First-principles data

Task: estimate the r²SCAN+D3(BJ) result for Na6ZnSe2S2 [Cmc21] (remark: doubtful: it includes the strain energy of another functional's geometry).
Answer: energy of mixing from Na6ZnSe4 and Na6ZnS4 in the P63mc structure 1.099 meV/atom